Simulation summary

1. amorphous SiO2 with 4.1 OH per nm², band of the symmetric Si-O stretch of O bonded to two Si (mixed with the Si-C stretch of CH2 bonded to C and Si; the lower in wavenumber of 2 such; one mode per cell) at the reacting site after the step O-H* + O-Si(nPr)Cl2* → (O)2Si(nPr)Cl* + HCl (earlier: Si(nPr)Cl3 binds at O-H and loses Cl as HCl), 1.5 nm² cell: DFT (PBEsol) (remark: such values missed their lab check in r2SCAN+rVV10; one small patch, and a learned potential made the glass; the product may have lower forms; less sure, as it couples to atoms that were held) vibrational frequency in the harmonic approximation 678 cm-1